Simulation summary

| Crystal | Symmetry | Theory | 46 component of the elastic stiffness tensor in Voigt notation [GPa] |
|---|---|---|---|
| Nb2WMo8 | C2/m | r²SCAN | -0.1 |